Compound  Space group  Theory  Mass density [g/cc]  Energy relative to competing phases [meV/atom]  Atomization energy per atom [eV/atom]
CuZn₂O₃  C2/c  r2SCAN meta-GGA  6.06  138  3.77